DFT results

(0001) surface of β-Si₃N₄ covered with NH₂ (6.0 nm⁻²) and NH (6.0 nm⁻²), reaction N-H* + SnMe(NMe2)3 → N-SnMe(NMe2)2* + HNMe2 (first ligand exchange), simulation cell of area 1.50 nm²; HSE06-D3(BJ)//r2SCAN+rVV10 with a ωB97M-V cluster correction (remark: r2SCAN+rVV10 missed its lab check on barriers); forward barrier from the adsorbed state 0.92 eV; transition-state energy relative to the separated reactants 0.14 eV; activation barrier for the reverse reaction, starting from the adsorbed products 1.33 eV; largest energy rise from any state to any later state along the reaction coordinate, including product desorption 0.92 eV
one Ta atom on free-standing monolayer 1H-MoS2 with three empty S columns about one ring; r2SCAN+rVV10 (remark: not checked against measurements; leaving the opening costs more; at its deepest site the atom has taken the place of one Mo, which it pushed off); trans-sheet penetration energy barrier measured from the deepest adsorption or binding site 2.29 eV